* In2GaSb3 (Imm2): DFT-LDA (remark: doubtful: it includes the strain energy of another functional's geometry) formation energy -0.10 eV atom⁻¹